First-principles data

compound	case	functional	remark	result
Ge(110) covered by 1 ML F (one per top Ge atom)	etch step (*Ge)GeF3 + Br(g) → *Ge• + GeBrF3(g) (Br• breaking the last Ge-Ge back bond; once the site has reacted with 2 F2), 1.36 nm² cell	HSE06-D3(BJ)//r2SCAN+rVV10	not checked against measurements; other bonds change too; without the halogen atom's spin-orbit coupling	reaction energy (from the separated reactants to the separated products) -1.67 eV; reaction energy (from the separated reactants to the adsorbed products, before desorption) -2.17 eV
AlH(CH3)2Cl* dissociation into AlH(CH3)Cl* and CH3* on the Al/Ru-terminated RuAl(110) surface	-	optB88-vdW//rev-vdW-DF2	this method puts whole depositions too far uphill	reaction energy (each species adsorbed separately) -0.71 eV
β-Ga2O3(010) fluorinated to 2.9 terminal F and 8.7 bridging F per nm²	etch step *GaF3 + *O + HF(g) + H2O(g) → *GaF3-F + *O-H + H2O(g) (HF splitting its H-F bond over GaF3 and O, with H2O as the proton's relay), 1.37 nm² cell	r2SCAN+rVV10	not checked against measurements; the product is barely a minimum; the surface is metastable, as it has a lower form	reaction energy (from the separated reactants to the adsorbed products, before desorption) -1.90 eV; desorption energy of the gaseous product 0.94 eV
*CHCCHCHO → *CHCHCCH + *O over Rh(100)	-	optB88-vdW//rev-vdW-DF2	not checked against measurements	reaction energy (each species adsorbed separately) -0.05 eV
reaction Mo((CH3)3CN)2(NH)* → Mo((CH3)3CNH)((CH3)3CN)N* on Mo/N-terminated β-Mo2N(001)	-	RPBE//rev-vdW-DF2	this method puts whole depositions too far uphill	reaction energy (each species adsorbed separately) 0.00 eV
reaction Al(CH3CH(CH2)CH3)2(iPr-amd)* → Al(CH3CH(CH2)CH3)2* + iPr-amd* on Al-terminated Ni2Al3(10-11)	iPr-amd: N,N'-diisopropylacetamidinate	r2SCAN+rVV10//rev-vdW-DF2	this method puts whole depositions too far uphill	reaction energy (each species adsorbed separately) -0.79 eV
the reaction Al(N(CH3)2)Cl* → AlCl* + N(CH3)2* on Al/Cu-terminated η2-CuAl(001) (axes b < c < a)	-	r2SCAN+rVV10//rev-vdW-DF2	this method puts whole depositions too far uphill	reaction energy (each species adsorbed separately) 0.83 eV
Ge(001)-(2×1)-H surface	reaction Cl(g) + H* → HCl(g) (abstraction by a radical) at a surface Sn atom next to Ge, 2.56 nm² cell	rev-vdW-DF2//r2SCAN+rVV10	not checked against measurements	reaction energy (from the separated reactants to the separated products) -1.88 eV; reaction energy (from the separated reactants to the adsorbed products, before desorption) -2.05 eV; desorption energy of the gaseous product 0.17 eV
a-Si:H with C_H = 10 at.% (simulation cell: H12Si108)	reaction Si-Si + HBr → Si-Br + H-Si of one molecule with one Si-Si bond, at one 2.33 Å bond picked for a low transition state, with the attacked Si bonded to 4 Si, and the leaving Si to 4 Si at angles of 89°, 111° and 134° to the bond	r2SCAN+rVV10	this method missed its lab check on reaction energies; a learned potential made the glass; other bonds change too; some cells of the glass have a lower form; the attacked bond doesn't fully break	reaction energy (from the free gas and the empty glass, negative if favourable) -0.39 eV
the reaction cyclo[CH2CH2CHCHCH]* → CpH* + H* on Al/Cu-terminated θ-CuAl2(101)	-	r2SCAN+rVV10//rev-vdW-DF2	not checked against measurements	reaction energy (each species adsorbed separately) 0.22 eV
Si(100)-(2×1), with one H on each dimer atom	etch step (*Si)2(*SiH)SiH + H(g) → (*Si)2SiH2 + *SiH (H• breaking the Si-Si dimer bond; doped with P; P in place of a subsurface Si, two bonds from the site), 1.18 nm² cell	rev-vdW-DF2//r2SCAN+rVV10	not checked against measurements; a state is metallic, and so sensitive to the k-mesh; for very heavy doping, and the dopant's effect is uncertain by about 0.1 eV	reaction energy (from the separated reactants to the product) -2.01 eV
borophosphosilicate glass with three B and two P to 14 Si (modelled as Si28B6P4O75)	reaction P-O + HCl → P-Cl + H-O of one molecule with one P-O bond, at one 1.57 Å bond picked as typical, with the attacked P bonded to 4 O, and the leaving O to 1 P and 1 Si at an angle of 123° to the bond	r2SCAN on r2SCAN+rVV10 geometries	the same calculation in r2SCAN+rVV10 missed its lab check on reaction energies; the glass is a bond-switching model	reaction energy (from the free gas and the empty glass, negative if favourable) 0.95 eV
the reaction AlI2* → AlI* + I* on Al-terminated NiAl(100)	-	rev-vdW-DF2	this method puts whole depositions too far uphill; an adsorbate has partly split	reaction energy (each species adsorbed separately) -0.54 eV
reaction Zr(N(CH3)2)* → Zr(CH3NCH2)* + H* on Al-terminated D023-ZrAl3(110)	-	RPBE//rev-vdW-DF2	this method puts whole depositions too far uphill	reaction energy (each species adsorbed separately) 0.63 eV
elementary step Si2H6(ads) + Br(ads) → SiH3SiH2(ads) + HBr(ads) on Si-terminated Mo3Si(110) at a precoverage of 7.4 Br nm⁻²	1.35 nm² cell	RPBE//rev-vdW-DF2	not checked against measurements; the layer rearranges into a higher form than its reference, and a lower one may exist; an adsorbed state may be short-lived	reaction energy (each species adsorbed separately) 0.50 eV
*CH3NCH2 → *CH2NCH2 + *H over Pt(111)	-	optB88-vdW//rev-vdW-DF2	not checked against measurements	reaction energy (each species adsorbed separately) 0.09 eV
the reaction CH3CH2I* → C2H5* + I* on Ru(0001) precovered with 1.3 cod per nm²	1.59 nm² cell, cod: 1,5-cyclooctadiene	rev-vdW-DF2	not checked against measurements	reaction energy (each species adsorbed separately) -1.56 eV
fluorinated (10-10) facet of wurtzite-phase ZnO carrying 11.9 F per square nanometre	ligand transfer F* + ZrCl4 → Cl* + ZrFCl3, which hands Cl to a top Zn atom (originally bonded to 4 F and 1 O), 1.34 nm² cell	rev-vdW-DF2//r2SCAN+rVV10	not checked against measurements; the surface is metastable, as it has a lower form	reaction energy (from the separated reactants to the separated products) -0.76 eV; reaction energy (from the separated reactants to the adsorbed products, before desorption) -1.87 eV; desorption energy of the gaseous product 1.11 eV
GeSe2 with an amorphous structure	reaction Ge-Se + HF → Ge-F + H-Se of one molecule with one Ge-Se bond, at one 2.56 Å bond picked for a low transition state, with the attacked Ge bonded to 2 Se, and the leaving Se to 2 Ge at an angle of 111° to the bond	rev-vdW-DF2 on r2SCAN+rVV10 geometries	the same calculation in r2SCAN+rVV10 missed its lab check on reaction energies; a learned potential made the glass	reaction energy (from the free gas and the empty glass, negative if favourable) -0.14 eV
SiH3SiH2SiH2–H bond-breaking step Si3H8* → SiH3SiH2SiH2* + H* on Ni-terminated δ-Ni2Si(100) (b < a < c) with 5.7 Cl nm⁻² preadsorbed	1.05 nm² cell	rev-vdW-DF2	not checked against measurements; an adsorbed state may be short-lived; it may split as it lands; an adsorbate has partly split	reaction energy (each species adsorbed separately) -0.54 eV
the reaction Co(tmeda)(C2H5)Cl* → Co(tmeda)Cl* + C2H5* on Co(0001)	tmeda: tetramethylethylenediamine	rev-vdW-DF2	this method puts whole depositions too far uphill; a pose with a barely broken bond is lower	reaction energy (each species adsorbed separately) -0.85 eV
ring opening of adsorbed cyclo[CCCHCCH(O)CH] to CHCCCHCCHO* on Ir(100)	-	r2SCAN+rVV10//rev-vdW-DF2	not checked against measurements	reaction energy (each species adsorbed separately) -2.07 eV
SiFI* dissociation to SiF* + I* on the CoSi2(110) surface exposing both Co and Si	-	RPBE//rev-vdW-DF2	not checked against measurements	reaction energy (each species adsorbed separately) -0.61 eV
amorphous Si4O5N2	reaction Si-N + HCl → Si-Cl + H-N of one molecule with one Si-N bond, at one 1.62 Å bond picked for a low transition state, with the attacked Si bonded to 4 N, and the leaving N to 2 Si at an angle of 142° to the bond	r2SCAN+rVV10	this method missed its lab check on reaction energies; a learned potential made the glass; the attacked bond doesn't fully break	reaction energy (from the free gas and the empty glass, negative if favourable) -0.95 eV